When the neutral Se$_{\mathrm{i}}$ defect in Zn$_6$S$_4$SeTe (#8) (relative to the pure elements, supercell of 36 atoms) is calculated with r2SCAN meta-GGA, the E$_{form}$ is 2.38 eV.